{"formula": "TaPdNiTe₃", "case": "neutral Te-site vacancy (next to 3 Pd and 1 Ta) in a sheet, 36-atom supercell", "xc": "DFT-PBEsol", "thickness excluding van der Waals radii [Å]": 4.146, "average outward displacement of the defect's nearest neighbors [Å]": -0.053, "largest displacement of a host atom [Å]": 0.287}
{"formula": "gray As", "sg": "R-3m", "case": "sheet, 4 layers", "xc": "r2SCAN+D3(BJ)", "remark": "doubtful", "thickness excluding van der Waals radii [Å]": 12.39}
{"formula": "ordered ZrSe₁.₅Te₀.₅", "case": "neutral Te-site vacancy in a sheet, 36-atom supercell", "xc": "DFT-r2SCAN", "thickness excluding van der Waals radii [Å]": 3.628, "average outward displacement of the defect's nearest neighbors [Å]": 0.392, "largest displacement of a host atom [Å]": 0.403}
{"formula": "CrPd₂O₆", "case": "neutral Cr-on-Pd antisite in a sheet, 27-atom supercell", "xc": "DFT-r2SCAN", "thickness excluding van der Waals radii [Å]": 1.963, "average outward displacement of the defect's nearest neighbors [Å]": -0.076, "largest displacement of a host atom [Å]": 0.115}
{"formula": "BaSnBi₂", "case": "film with its surfaces parallel to the (001) planes, about 9 Å thick, orientation given in the ordered crystal's axes, with arsenic in place of the outermost bismuth", "xc": "DFT-PBEsol", "remark": "doubtful: the cells may differ in a second way, such as a distortion that only some of them made, so their differences needn't come from the stated change", "thickness excluding van der Waals radii [Å]": 6.578}
{"formula": "WMo2S5Te", "case": "neutral S vacancy (site 5 of 5) in a sheet, 27-atom cell", "xc": "DFT-HSE06", "thickness excluding van der Waals radii [Å]": 3.551, "average outward displacement of the defect's nearest neighbors [Å]": -0.021, "largest displacement of a host atom [Å]": 0.076}
{"formula": "PtSnNb₂S₈", "case": "neutral Pt-on-Nb antisite (site 2 of 2) in a sheet, 36-atom supercell", "xc": "DFT-r2SCAN", "thickness excluding van der Waals radii [Å]": 3.293, "average outward displacement of the defect's nearest neighbors [Å]": -0.073, "largest displacement of a host atom [Å]": 0.210}
{"formula": "Cu₂CrSe₄", "case": "Bi on the Cu site in a sheet, site fraction 1/8", "xc": "DFT-r2SCAN", "thickness excluding van der Waals radii [Å]": 2.949, "⟨d_NN⟩ (dopant site, 4-fold coordination) [Å]": 2.742, "relative change in area per atom [%]": 9.162}
{"formula": "Cs2NaScH6", "case": "(110) film, about 9 Å thick, with I for the outermost H", "xc": "DFT-PBEsol", "thickness excluding van der Waals radii [Å]": 11.15, "nearest-neighbour separation between a substitutional atom and the host film [Å]": 2.807}
{"formula": "SnPt3S8", "case": "neutral Sn-on-Pt antisite (site 1 of 2) in a sheet, 36-atom cell", "xc": "DFT-HSE06", "thickness excluding van der Waals radii [Å]": 2.923, "average outward displacement of the defect's nearest neighbors [Å]": 0.170, "largest displacement of a host atom [Å]": 0.200}
{"formula": "ordered PtS₀.₇₅Se₁.₂₅", "case": "N on the Se site (site 4 of 5) in a sheet, 6.67% N-doped", "xc": "DFT-r2SCAN", "thickness excluding van der Waals radii [Å]": 2.902, "⟨d_NN⟩ (dopant site, 3-fold coordination) [Å]": 2.093, "relative change in area per atom [%]": -1.367}
{"formula": "arsenic tritelluride", "case": "Cl on the Te site (3-fold site) in a sheet, 8.33% Cl-doped", "xc": "DFT-r2SCAN", "thickness excluding van der Waals radii [Å]": 7.159, "⟨d_NN⟩ (dopant site, 3-fold coordination) [Å]": 2.820, "relative change in area per atom [%]": 0.699}
{"formula": "RuTlOCl₄", "case": "neutral Ru-site vacancy in a sheet, 28-atom supercell", "xc": "DFT-r2SCAN", "thickness excluding van der Waals radii [Å]": 3.514, "largest displacement of a host atom [Å]": 0.376}
{"formula": "VCdI₄", "case": "neutral Cd-site vacancy in a sheet, 36-atom supercell", "xc": "DFT-r2SCAN", "thickness excluding van der Waals radii [Å]": 3.367, "average outward displacement of the defect's nearest neighbors [Å]": 0.046, "largest displacement of a host atom [Å]": 0.182}
{"formula": "Zr3S2Se4", "case": "neutral Zr vacancy (next to 4 S and 2 Se) in a sheet, 27-atom cell", "xc": "DFT-r2SCAN", "thickness excluding van der Waals radii [Å]": 3.643, "average outward displacement of the defect's nearest neighbors [Å]": 0.365, "largest displacement of a host atom [Å]": 1.665}
{"formula": "Hf₂TaSe₆", "case": "neutral Se-site vacancy in a sheet, 36-atom supercell", "xc": "DFT-r2SCAN", "thickness excluding van der Waals radii [Å]": 3.417, "average outward displacement of the defect's nearest neighbors [Å]": 0.426, "largest displacement of a host atom [Å]": 0.494}